Simulation summary

Task: estimate the r2SCAN result for CaPrSi3 (Cmcm).
Answer: highest zone-centre vibrational wavenumber excluding the longitudinal-optical (LO) shift 432 1/cm, min. optical phonon freq. 51 1/cm and ν(Ca) for oscillation in unison with its own images 180 1/cm

Task: estimate the r2SCAN+rVV10 result for the SnBr2 (103) surface (Pnma).
Answer: surface formation energy 0.22 J/m2